Simulation summary

Crystal & Symmetry & Theory & CIELAB lightness L* & a* & CIELAB b* & Chroma in the CIE L*a*b* colour space \\
\hline
BiPdPtO6 & P-31c & r2SCAN & 59 & 0.00 & 4 & 4 \\